Computed values

r²SCAN run on ruthenium (10-14) grain boundary co-doped with oxygen (interstitial site 1), carbon (loose substitutional site) and sulfur (tight substitutional site) finished: segregation energy per defect = -1.37 eV, boundary energy = -0.539 J/m², excess volume = 1.31 Å, specific resistance = 1.025 fΩ m²
r²SCAN (VASP, unrelaxed) run on Si-site S at the junction of amorphous Ti0.50Si0.50 with Si (wide sample no. 1, plane 1, site no. 1, local environment: 2 Ti, 3 Si) finished: segregation energy from the bulk = -2.66 eV, shift of the electron barrier = -0.0828 eV
the mean of r²SCAN and BEEF-vdW run on O2 on a monolayer of Os on Cu(111) at +4% strain, with oxygen at 3/4 ML finished: O2 dissociation barrier = 0.99 eV, O2 dissociative adsorption energy = -2.73 eV, work function before O2 arrives = 6.42 eV
PET-MAD (a learned potential) run on Pb hopping along Si³⁺-O-Si⁴⁺ at a Si(110)/SiO2 interface, model A (across 18: Si-O-Si 143°) at -3.0% strain finished: formation energy relative to the atom in crystalline Si = 1.48 eV, energy change in the hop = 0.128 eV